| Crystal | Space group | Method | Lowest direct quasiparticle bandgap at the QSGW level [eV] | experimental value |
|---|---|---|---|---|
| trigonal As2Be2Mg | P-3m1 | QSGW | 3.65 | - |
| cubic CsH | Pm-3m | QSGW | 5.90 | CsH (Fm-3m): band gap 4.4 eV (at zero pressure) |